{"formula": "α-cristobalite SiO2(101) with 4.9 single Si-OH groups per nm²", "case": "reaction O-Ni(C5H5)* + H2S → O-Ni(SH)* + CpH (co-reactant's ligand exchange; following O-H* + NiCp2 → O-Ni(C5H5)* + CpH; the grafted Ni is bonded to one O of the surface), 1.63 nm² surface cell", "xc": "ωB97M-V//r2SCAN+rVV10", "remark": "not checked against measurements", "adsorption energy before reaction (negative if bound) [eV]": -0.34, "reaction energy (from the separated reactants to the separated products) [eV]": 0.51, "reaction energy (from the separated reactants to the separated products, at the best site found) [eV]": 0.34, "reaction energy (from the separated reactants to the adsorbed products, before desorption) [eV]": -0.05, "desorption energy of the gaseous product [eV]": 0.56}